{"compound": "cubic xenon (Xe)", "space_group": "Fm-3m, no. 225", "system": "external pressure of 4.5 GPa", "method": "rVV10", "hole mass (harmonic mean over directions) [m_e]": 0.727}